added Mo atom in a-Ga₂O₃, charge +4, Fermi level at the gap centre, ⟨lowest-energy site⟩ averaged over the simulation cells
functional: r2SCAN+rVV10 on r2SCAN geometries
remark: not checked against measurements; a learned potential made the glass
solution energy relative to bulk Mo: -2.32 eV
solution energy relative to an isolated Mo atom: -8.31 eV

gas-phase ligand exchange Ir(acac)(CO)2 + Al(CH3)3 → Ir(CH3)(CO)2 + Al(acac)(CH3)2, acac: acetylacetonate
functional: ωB97X-D3(BJ)
molar reaction entropy ΔrS at T = 298 K and p = 1 bar: 17.4 J/(mol K)
zero-point vibrational energy contribution to the heat of reaction: -0.7 kJ mol⁻¹

one Br atom filling a monovacancy 4.0 Å beneath the Rh(110) surface
functional: rev-vdW-DF2
height of the bromine atom over the uppermost atoms of the pristine surface: -4.14 Å
deviation of the bromine atom from the regular lattice position: 0.19 Å
shortest Br–Rh distance: 2.54 Å
q_Bader(Br): -0.07 e
max. host atom displacement: 0.18 Å

F interstitial in amorphous InGaZnO₄, site occupied as fluoride at defect charge -1, F shared by two In cations 2.10 and 2.23 Å away, electron chemical potential at the CBM, ½F₂ reference state
functional: HSE06 (relaxed in HSE06)
remark: a learned potential made the glass; not checked against measurements; one site in one model
defect formation energy, q = -1: -3.16 eV

zinc-blende InP (space group F-43m), interstitial H, charge +1, C3v symmetry, local vibrational mode: the 2nd highest of 4 found about its light atoms, a bend or wag of H across its bond to P, 2-fold degenerate
functional: HSE06 at r2SCAN's lattice
remark: further local modes may be missing
harmonic wavenumber for a supercell of 64 lattice sites with single-k-point sampling: 421 cm⁻¹

SiClI* on tetragonal MoSi₂(110) (Mo/Si termination)
functional: rev-vdW-DF2
remark: this method missed its lab check; some starts fell apart, so it may be short-lived
formation energy referenced to gas-phase HCl, SiH₄, HI and H₂: -2.97 eV

the product complex of the gas-phase ligand exchange WO2Cl2 + Si2H6 → WH(O)2Cl + SiH3SiH2Cl, singlet
functional: PBE0-D3(BJ)//ωB97X-D3(BJ)
remark: not checked against measurements
ΔH(298 K) relative to separated reactants: 22.4 kJ mol⁻¹

wurtzite GaN, nitrogen–gallium divacancy, total spin moment of 1 μB in the -1 charge state and 0 μB in the -2 charge state
functional: r2SCAN
remark: this method missed its lab check
(2-/1-) CTL above the VBM: 1.34 eV
(2-/1-) CTL below the CBM: 1.03 eV